rhombohedral Te₂As₂S [R-3m, rhombohedral], two-dimensional (2D) nanosheet, 2L by r²SCAN+D3(BJ) (remark: doubtful) => direction-averaged hole mass mh (harmonic mean) 0.276 m₀
rhombohedral HfS₂ [R-3m, rhombohedral], two-dimensional (2D) nanosheet, 1 monolayer by DFT-LDA => direction-averaged hole mass mh (harmonic mean) 0.224 m₀
rhombohedral Li₂TeI₆ [R-3, rhombohedral], two-dimensional (2D) nanosheet, 1 monolayer by MGGAC => direction-averaged hole mass mh (harmonic mean) 1.579 m₀
Sc2C3N6 [C2/m] by OFR2 => direction-averaged hole mass mh (harmonic mean) 1.145 m₀
trigonal AlGeTe₃ [P-31m, trigonal] by PBEsol+D3(BJ) => direction-averaged hole mass mh (harmonic mean) 0.316 m₀
monoclinic ordered MoSe₁.₅Te₀.₅ [C2/m, monoclinic], two-dimensional (2D) nanosheet, 2L by optB88-vdW => direction-averaged hole mass mh (harmonic mean) 1.065 m₀
monoclinic Sn₃Si₂GeN₈ [Cm, monoclinic] by HLE16 => direction-averaged hole mass mh (harmonic mean) 0.830 m₀
rhombohedral NaAgTeI₆ [R3, rhombohedral] by PBEsol+D3 (remark: doubtful) => direction-averaged hole mass mh (harmonic mean) 0.941 m₀
tetragonal K₂SBrCl₅ [I4mm, tetragonal] by WC => direction-averaged hole mass mh (harmonic mean) 1.678 m₀, ΔH_mix relative to K₂SCl₆ (Fm-3m) and K₂SBr₆ (Fm-3m) 3.557 meV/atom
tetragonal CaTeMoO₆ [P-42₁m, tetragonal] by r²SCAN (remark: doubtful) => direction-averaged hole mass mh (harmonic mean) 2.271 m₀
orthorhombic Fr₂Li₂ZnHgSe₄ [C222, orthorhombic] by HSE => direction-averaged hole mass mh (harmonic mean) 0.477 m₀
cubic Ba₄Sr₄CuAg₃Sb₄ [P-43m, cubic] by r²SCAN => direction-averaged hole mass mh (harmonic mean) 0.143 m₀, median optical transition energy E_med 0.956 eV, ΔH_mix relative to BaSrAgSb (F-43m) and BaSrCuSb (F-43m) 0.410 meV/atom